{"compound": "TiWRu3Co2Ni", "space_group": "#24", "system": "under 4 GPa pressure", "method": "r²SCAN", "distance from ruthenium to the furthest atom in its first coordination sphere [Å]": 2.676, "volume change [%]": -1.395}
{"compound": "MoRu5", "space_group": "#65", "system": "under 3 GPa pressure", "method": "r²SCAN", "distance from ruthenium to the furthest atom in its first coordination sphere [Å]": 2.717, "volume change [%]": -0.908}